## (Mg, Ta)-codoped t-ZrO2 (P42/nmc) with dopants on 6.25% and 12.5% of cation sites, respectively, 0 GPa, Zr26Ta4Mg2O64 quasirandom supercell, single configuration
HSE06 on r2SCAN+rVV10 geometries results
remark: not checked against measurements
calculated band gap Eg (counting any defect levels): 5.16 eV

## polar Pca2₁ HfO2 containing Nd on 6.25% of cation sites together with compensating O-site vacancies on 1.56% of O sites, ε = -2% (biaxial), (111) film, Hf30Nd2O63 SQS supercell, uniform P reversal, spacer and polar layers trading places
HSE06 on r2SCAN+rVV10 geometries results
remark: 4f levels left out
calculated band gap Eg (at the transition state): 5.17 eV

## polar orthorhombic (Pca21) ZrO2 with Ga on 6.25% of the cation sites and compensating vacancies on 1.56% of the O sites, clamped to the polar phase's (001) plane at +3% biaxial strain, in its own lowest orientation, one quasi-random Zr30Ga2O63 cell
PBEsol results
remark: not checked against measurements
calculated band gap Eg (counting any defect levels): 3.54 eV

## polar orthorhombic (Pca21) HfO2 with Ba on 6.25% of the cation sites and compensating vacancies on 3.12% of the O sites, (111) film at 0% biaxial strain, one quasi-random Hf30Ba2O62 cell
PBEsol results
remark: not checked against measurements
calculated band gap Eg (counting any defect levels): 3.81 eV

## tetragonal (P42/nmc) ZrO2 with N on 3.12% of the anion sites and Cl on 3.12% of the anion sites, stress-free, Zr32O60N2Cl2 cell
HSE06 results
remark: not checked against measurements; the tetragonal cell is distorted, and is tetragonal only on average
calculated band gap Eg (counting any defect levels): 5.09 eV

## bilayer of H-MoSeTe (Se-Mo-Te from the bottom) in AbA BaB stacking, bottom-up stacking notation, uppercase anions
LDA results
remark: not checked against measurements
calculated band gap Eg: 0.78 eV

## rutile TiO2 codoped with 1 Zn_Ti and 2 Sb_Ti per 16 f.u., energetically preferred among sampled configurations, mechanically free, P1 structure
HSE06 on r2SCAN+rVV10 geometries results
remark: not checked against measurements; the rutile cell can't hold a distortion that may lower it; its symmetry isn't settled
calculated band gap Eg: 3.44 eV

## (Mg, Si)-codoped w-GaN with Mg on 8.33% and Si on 8.33% of cation sites, (0001) epitaxial film, +2% biaxial strain, alloy modeled by one Ga40Mg4Si4N48 SQS
HSE06 on r2SCAN+rVV10 geometries results
remark: this method missed its lab check
calculated band gap Eg (counting any defect levels): 3.01 eV

## (Mg, V)-codoped w-AlN with Mg on 8.33% and V on 4.17% of cation sites, stress-free, single Al42Mg4V2N48 special quasirandom structure, lowest-barrier path found without constraints for polarization reversal in 48 formula units
HSE06 on r2SCAN+rVV10 geometries results
calculated band gap Eg (at the transition state): 2.48 eV

## polar orthorhombic (Pca21) ZrO2 with uncompensated vacancies on 1.56% of the O sites, (111) film at -2% biaxial strain, Zr32O63 cell, uniform polarization reversal through the tetragonal structure
HSE06 on r2SCAN+rVV10 geometries results
calculated band gap Eg (at the transition state): 2.28 eV

## planar-constrained hexagonal h-AlN with 4.17% of the cations replaced by Sr and 4.17% by Si, 0 GPa, Al44Sr2Si2N48 quasirandom supercell, single configuration
HSE06 on r2SCAN+rVV10 geometries results
remark: this method missed its lab check
calculated band gap Eg (counting any defect levels): 4.18 eV

## wurtzite Al0.75Sc0.25N co-doped with 4.17% C and 4.17% O on the anion sublattice, unstressed, one Al36Sc12C2N44O2 SQS, uniform polarity inversion across the flat-layer hexagonal state
HSE06 on r2SCAN+rVV10 geometries results
calculated band gap Eg (at the transition state): 2.79 eV

## polar Pca2₁ Hf0.25Zr0.75O2 containing Mg on 6.25% of cation sites together with compensating O-site vacancies on 3.12% of O sites, stress-free, single Zr23Hf7Mg2O62 special quasirandom structure, collective polarization reversal through the Pbcm intermediate with oxygen crossing the cation planes
HSE06 on r2SCAN+rVV10 geometries results
calculated band gap Eg (at the transition state): 4.91 eV

## 8-formula-unit perovskite BaZrO3 cell containing 2 In in place of Zr and 1 vacant O site, lowest-energy configuration found, zero stress, space group Pmm2
DD-PBE0 on r2SCAN+rVV10 geometries results
remark: not checked against measurements; its symmetry isn't settled
calculated band gap Eg: 3.96 eV

## Y-doped monoclinic ZrO2 (P21/c) with Y on 12.5% of cation sites and charge-compensating vacancies on 3.12% of O sites, epitaxially strained to the (001) plane of the polar phase at 0% biaxial strain, in its own lowest-energy orientation, single Zr28Y4O62 SQS
HSE06 on r2SCAN+rVV10 geometries results
remark: not checked against measurements
calculated band gap Eg (counting any defect levels): 5.08 eV

## a bilayer of ZrSSe (S-Zr-Se from the bottom) on GaSe in AbbA CaB stacking, sites lettered from the bottom, anions in capitals, strained to a common lattice
rev-vdW-DF2 with spin-orbit coupling results
remark: not checked against measurements
calculated band gap Eg: 0.59 eV

## polar Pca2₁ ZrO2 containing Be on 3.12% of cation sites together with compensating O-site vacancies on 1.56% of O sites, epitaxially strained to the (001) plane of the polar phase at +2% biaxial strain, in its own lowest-energy orientation, single Zr31BeO63 SQS
HSE06 on r2SCAN+rVV10 geometries results
remark: not checked against measurements
calculated band gap Eg (counting any defect levels): 5.18 eV

## zinc blende GaN with Sr on 12.5% of the cation sites and Hf on 12.5% of the cation sites, stress-free, one quasi-random Ga36Sr6Hf6N48 cell
r2SCAN+rVV10 results
remark: the same calculation in HSE06 missed its lab check
calculated band gap Eg (counting any defect levels): 1.24 eV

## antipolar orthorhombic (Pbca) HfO2 with Y on 3.12% of the cation sites and P on 3.12% of the cation sites, stress-free, one quasi-random Hf30YPO64 cell
HSE06 on r2SCAN+rVV10 geometries results
remark: not checked against measurements
calculated band gap Eg (counting any defect levels): 5.72 eV

## RP-phase Ca4Zr3O10, (001) epitaxial film at a biaxial misfit strain of -2%, P21/c phase
DD-PBE0 on r2SCAN+rVV10 geometries results
remark: not checked against measurements; the Ruddlesden-Popper cell can't hold tilts that may lower it
calculated band gap Eg: 6.30 eV

## Lu-doped monoclinic HfO2 (P21/c) with Lu on 6.25% of cation sites and charge-compensating vacancies on 1.56% of O sites, epitaxially strained to the (001) plane of the polar phase at -2% biaxial strain, in its own lowest-energy orientation, single Hf30Lu2O63 SQS
r2SCAN+rVV10 results
remark: not checked against measurements
calculated band gap Eg (counting any defect levels): 3.99 eV

## Mg/Hf co-doped rocksalt Al0.75Sc0.25N with 4.17% Mg and 4.17% Hf on the cation sites, 0 GPa, Al32Sc12Hf2Mg2N48 quasirandom supercell, single configuration
HSE06 on r2SCAN+rVV10 geometries results
remark: this method missed its lab check
calculated band gap Eg (counting any defect levels): 2.76 eV

## tetragonal (P42/nmc) Hf0.5Zr0.5O2 with Ba on 6.25% of the cation sites and compensating vacancies on 3.12% of the O sites, clamped to the polar phase's (111) plane at 0% biaxial strain, in its own lowest orientation, one quasi-random Hf15Zr15Ba2O62 cell
r2SCAN+rVV10 results
remark: not checked against measurements; the tetragonal cell is distorted, and is tetragonal only on average
calculated band gap Eg (counting any defect levels): 4.41 eV

## wurtzite Zn0.67Mg0.33O with S on 4.17% of the anion sites, stress-free, one quasi-random Zn32Mg16O46S2 cell, lowest unconstrained path found for polarization reversal in 48 formula units
HSE06 on r2SCAN+rVV10 geometries results
calculated band gap Eg (at the transition state): 3.19 eV

## perovskite BaZrO3 with 1 Zr replaced by Ce in a supercell of 8 formula units, fully optimized at 0 GPa, R-3 space group
PBEsol results
remark: not checked against measurements
calculated band gap Eg: 2.53 eV

## a 6-layer stack of BN in Ab Bc Ab Bc Ca Bc stacking, sites lettered from the bottom, anions in capitals
HSE06 on r2SCAN+rVV10 geometries results
remark: not checked against measurements
calculated band gap Eg: 5.51 eV

## polar o-ZrO2 with 12.5% of the cations replaced by Ti, ε = -2% (biaxial), (111) film, Zr28Ti4O64 SQS supercell, uniform P reversal, spacer and polar layers trading places
HSE06 on r2SCAN+rVV10 geometries results
calculated band gap Eg (at the transition state): 4.77 eV

## ZrO2 (Pca2₁), (101)-oriented film under -2% epitaxial (biaxial) strain, coherent switching by the shift-across (SA) path through Pbcm
HSE06 on r2SCAN+rVV10 geometries results
calculated band gap Eg (at the transition state): 5.54 eV

## Mg-doped wurtzite BeO with Mg on 16.7% of cation sites, stress-free, single Be40Mg8O48 special quasirandom structure, lowest-barrier path found without constraints for polarization reversal in 48 formula units
HSE06 on r2SCAN+rVV10 geometries results
calculated band gap Eg (at the transition state): 7.58 eV

## antipolar Pbca-Hf0.5Zr0.5O2 with 6.25% of the host cations replaced by scandium and 6.25% by phosphorus, 0 GPa, Hf14Zr14Sc2P2O64 quasirandom supercell, single configuration
r2SCAN+rVV10 results
remark: not checked against measurements
calculated band gap Eg (counting any defect levels): 3.96 eV

## HfO2 in the tetragonal P42/nmc phase with Se at an anion-site fraction of 3.12%, no external stress, supercell composition Hf32O62Se2
PBEsol results
remark: not checked against measurements; the tetragonal cell is distorted, and is tetragonal only on average
calculated band gap Eg (counting any defect levels): 2.69 eV

## anatase-type TiO2 doped with 1 Ti-site Zn and 2 O-site F per 16 formula units, space group P-4m2, lowest-energy configuration sampled, fully relaxed at zero pressure
HSE06 on r2SCAN+rVV10 geometries results
remark: not checked against measurements
calculated band gap Eg: 3.64 eV